PW91 run on Co6Fe4NiPt (space group Fmm2, No. 42) (remark: doubtful: it includes the strain energy of another functional's geometry) finished: enthalpy of mixing ΔH_mix from the Pmm2 end members Co3Fe2Ni and Co3Fe2Pt = -2.572 meV per atom